Calculated properties

r2SCAN+rVV10//rev-vdW-DF2 run on H2 adsorbed on Ni-terminated δ-Ni2Si(100) (axes b < a < c) precovered with 5.7 Cl per nm², cell cross-section 1.05 nm^2 (remark: the same calculation in rev-vdW-DF2 missed its lab check on clean surfaces) finished: adsorption energy (negative if bound) = -0.74 eV, change in adsorption energy from the clean surface (positive if weaker) = -0.01 eV
B3LYP-D4/C-PCM run on the first intermediate in the aqueous cleavage of the Si-O bond of Si(OSiH3)(OH)2-OSiH3 (a cluster model of SiO2) by acid hydrolysis with H3O⁺, 4 further explicit waters, etchant at 1 mol/L, associative path; at this point: adduct finished: Si-O distance (bond to the leaving group) = 1.699 Å
PBEsol + Boltzmann transport run on Sn4AuNi2 [R-3m, rhombohedral] (remark: the same calculation in r2SCAN missed its lab check) finished: phonon-limited resistivity at 673 K (along a) = 19.4 μΩ cm, phonon-limited resistivity at 673 K (along c) = 43.0 μΩ cm, phonon-limited resistivity at 673 K (averaged over directions) = 23.8 μΩ cm
PBEsol run on clean (110) surface of tungsten, band of the antisymmetric Ru-C stretch of CH2 bonded to C and Ru (mixed with the skeletal bend at C bonded to three C and Ru; torsion of CH3 bonded to C; 2 modes per cell) at the reacting site after the step Ru(dmbd)(CO)3 → Ru(dmbd)(CO)2* + CO* (dmbd = 2,3-dimethylbutadiene), supercell cross-section 1.1 nm² (remark: not checked against measurements; the product may have lower forms) finished: infrared intensity (per cell, field normal to the surface) = 0.2 km/mol
LDA on r2SCAN+rVV10 geometries run on polar o-phase (Pca21) Hf0.5Zr0.5O2(001) with RuAl(110) top and bottom contacts shorted together, 8 cation planes thick, ordered alloy, CsCl-type RuAl strained to fit the film, abrupt single-domain model, polarization counted from cubic fluorite, with 1/2 O removed for each outermost cation at its top interface (remark: not checked against measurements) finished: difference between the polarities in the two interfaces' mean electron barrier (polarized up minus down) = 0.05 eV, energy difference between the polarities (polarized up minus down) = 0.11 J/m²
PBEsol run on tetragonal (P42/nmc) Hf0.25Zr0.75O2 with Gd on 6.25% of the cation sites and compensating vacancies on 1.56% of the O sites, stress-free, one quasi-random Zr23Hf7Gd2O63 cell (remark: not checked against measurements) finished: mean optical permittivity = 5.42
PBEsol on HSE06 geometries run on amorphous Al2O3 on β-Ga2O3(-201), interstitial H (charge -1; 1.1 Å into the amorphous Al2O3 from the interface; nearest its centre are H at 0.0 Å, Ga at 1.6 Å and Al at 2.3 Å) in a stack (remark: atoms' shifts narrowly missed their lab check; one small model of the interface; the glass has partly ordered) finished: initial-state Ga 2p binding-energy shift caused by the defect (one atom 1.6 Å from the defect's centre) = -0.90 eV, initial-state Al 2p binding-energy shift caused by the defect (one atom 2.3 Å from the defect's centre) = -0.36 eV, initial-state O 1s binding-energy shift caused by the defect (one atom 2.3 Å from the defect's centre) = -0.45 eV, initial-state Al 2p binding-energy shift caused by the defect (one atom 2.5 Å from the defect's centre) = -0.34 eV, initial-state O 1s binding-energy shift caused by the defect (one atom 2.5 Å from the defect's centre) = -1.04 eV, initial-state O 1s binding-energy shift caused by the defect (one atom 2.6 Å from the defect's centre, the 3rd highest in value of 3 sorts there) = -0.98 eV
r2SCAN on HSE06 geometries run on ordered Hf0.5Zr0.5O2 [Pc, monoclinic], H-Ti pair (H(i)–Ti(Hf)), polar orthorhombic, layer-by-layer Hf/Zr ordering on (001), defect charge -2, total spin 1/2, defect point group ≈ C1 finished: net spin on all the H atoms = 0.01 electrons, net spin on all the Hf atoms = 0.01 electrons, net spin on all the O atoms = 0.06 electrons, net spin on all the Ti atoms = 0.90 electrons, net spin on all the Zr atoms = 0.03 electrons
RPBE on r2SCAN geometries run on metallic silver (Ag) [Fm-3m, cubic], substitutional Hf (Hf(Ag)) (remark: not checked against measurements) finished: solution energy (against bulk Hf) = 0.60 eV
ωB97M-V//ωB97X-D3(BJ) run on the gas-phase protolysis SiH(CH3)3 + CH3CH2OH → SiH(CH3)2(OCH2CH3) + CH4 finished: Eckart tunneling factor at the highest transition state (100 °C) = 2.1, Eckart tunneling factor at the highest transition state (200 °C) = 1.6, Eckart tunneling factor at the highest transition state (300 °C) = 1.3, Eckart tunneling factor at the highest transition state (400 °C) = 1.2
PBEsol ΔSCF on r2SCAN+rVV10 geometries run on hydroxylated α-Al2O3(0001) (15.3 bridging OH/nm²), C atom (in a molecule with no bond to the surface; bonded to 2 H, C and P) of intact adsorbed BuPO3H2, surface concentration Γ = 0.73 nm⁻² (remark: its lab check passed, but had no case like this) finished: core-level C 1s binding energy (from the vacuum level of the adsorbate-free surface, calibrated to one measured line) = 289.59 eV
optB88-vdW//rev-vdW-DF2 run on the reaction Al(CH3)F2* → Al(CH3)F* + F* on Rh(100) (remark: the same calculation in rev-vdW-DF2 missed its lab check) finished: activation barrier from the adsorbed reactant = 0.90 eV, energy of the transition state relative to the gas-phase reactant = -0.41 eV
r2SCAN run on excess Ge atom in non-crystalline Zr2Al2O7, energetically preferred site of each cell, arithmetic mean over cells (remark: not checked against measurements; a learned potential made the glass) finished: transition level above valence band (+4/+2) = 2.04 eV, transition level above valence band (+2/0) = 3.10 eV
binary-encounter-Bethe (BEB) theory on G0W0 levels//ωB97X-D3(BJ) run on gaseous GeH(NH2)3, name: triaminogermane (remark: not checked against measurements) finished: electron energy at the peak of the ionization cross section = 73 eV
HSE06 ΔSCF run on SiO2/GaN (polar faces), O atom (bonded to 3 Ga at 1.91 to 1.95 Å; 0.3 Å from the defect's centre; 1.4 Å into the GaN from the interface at the Ga face (0001) of GaN) at an N vacancy (charge -1; 1.3 Å into the GaN from the interface at the Ga face (0001) of GaN) in a stack (remark: atoms' shifts narrowly missed their lab check; one small model of the interface; atoms move off their sites; includes this model's interface dipole) finished: core-level O 1s binding-energy shift (relative to the mean line inside the amorphous SiO2 without the defect) = -1.09 eV
optB88-vdW//rev-vdW-DF2 run on CHCC(O)O on Ir(100) (remark: the same calculation in rev-vdW-DF2 missed its lab check) finished: formation energy (against CH4(g), H2O(g) and H2(g)) = 3.57 eV
PBEsol run on Sr-alloyed rock-salt CaO containing 2 Sr in place of Ca per 16 formula units, one quasi-random cell, stress-free, space group Fmmm, pseudocubic axes a ≤ b ≤ c (remark: the same calculation in r2SCAN+rVV10 missed its lab check) finished: soft-mode frequency along a = 236 cm-1, soft-mode frequency along b = 236 cm-1, soft-mode frequency along c = 236 cm-1, soft-mode share of the ionic permittivity along a = 0.36, soft-mode share of the ionic permittivity along b = 0.36, soft-mode share of the ionic permittivity along c = 0.73
rev-vdW-DF2 run on (-111) facet of monoclinic HfO2 hydroxylated to 2.3 terminal and 2.3 bridging OH sites per nm², band of the bend of CH bonded to two C and Ru (mixed with the C-C stretch of CH bonded to two C and Ru; the highest in wavenumber of 4 such; one mode per cell) at the reacting site after the step O-H* + Ru(EtCp)(dmpd) → O-Ru(EtCp)* + Hdmpd (dmpd = 2,4-dimethylpentadienyl), supercell cross-section 1.3 nm² (remark: such values missed their lab check in r2SCAN+rVV10; the product may have lower forms) finished: harmonic wavenumber = 1439 cm-1
HSE06 run on alpha-quartz silicon(IV) oxide [P3221, trigonal], Cu-B pair (Cu(i)–B(Si)), total magnetization (μB): 0 for q = 0, 1 for q = -1 (remark: one charge is never the lowest (negative U); such values missed their lab check) finished: relaxation energy (charge 0, from the geometry of charge -1) = 2.97 eV, Huang Rhys factor (charge 0, from the geometry of charge -1) = 79, effective phonon energy (charge 0, along the 0/-1 configuration coordinate) = 34 meV, effective phonon energy (charge -1, along the 0/-1 configuration coordinate) = 32 meV, emission width at 0 K (hole capture at charge -1) = 0.72 eV
rev-vdW-DF2 on r2SCAN+rVV10 geometries run on vitreous SnO2, reaction Sn-O + H2O → Sn-OH + H-O of one molecule with one Sn-O bond, attack on Sn bonded to 6 O, cleaving one typical 2.05 Å bond to O that links 3 Sn, at 102° and 130° to that bond (remark: barely checked against measurements; a learned potential made the glass; other bonds change too; probably about 0.2 eV too low, to judge by coupled cluster on molecules; the search is unsure in glasses with a metal; the attacked bond doesn't fully break; includes a lasting rearrangement of the glass) finished: transition-state energy (relative to the free gas and the empty glass) = 1.85 eV
r2SCAN+rVV10 run on bare tetragonal W2N(001), of the β-Mo2N type, etch step NF3(g) → 2 F (each on 1 W) + NF (on 1 W) (NF3 breaking its N-F bond), 1.46 nm^2 surface supercell (remark: not checked against measurements; the surface is metastable, as it has a lower form) finished: reaction energy (from the separated reactants to the product) = -8.71 eV
transition-state theory on RPBE//r2SCAN+rVV10 run on clean AlN(10-10), reaction AsH3(g) → AsH2* + H* (dissociative adsorption; AsH2 goes to the Al atom and H to the N atom) at two bonded surface atoms (bare Al and bare N), 1.23 nm² cell (remark: r2SCAN+rVV10 missed its lab check on barriers) finished: log10 of the rate of crossing the barrier in s⁻¹ (from the gas at 1 Torr, per free site, 1100 °C) = 2.3, log10 of the rate of crossing the barrier in s⁻¹ (from the gas at 1 Torr, per free site, 1350 °C) = 2.6, log10 of the rate of crossing the barrier in s⁻¹ (from the gas at 1 Torr, per free site, 1600 °C) = 2.9
RPBE on r2SCAN geometries run on zirconium disilicide (ZrSi2) [Cmcm, orthorhombic], Be diffusion via vacancies, replacing Si, paired with a vacancy on the Si sublattice, axis lengths c < a < b (remark: the same calculation in r2SCAN missed its lab check) finished: activation energy of diffusion at a fixed vacancy concentration = 1.46 eV
optB88-vdW//rev-vdW-DF2 run on CH3CHCH2N(CH3)CH3* → CH3CHCHN(CH3)CH3* + H* on Al/Cu-terminated θ-CuAl2(101) (remark: the same calculation in rev-vdW-DF2 missed its lab check) finished: activation barrier from the adsorbed reactant = 1.17 eV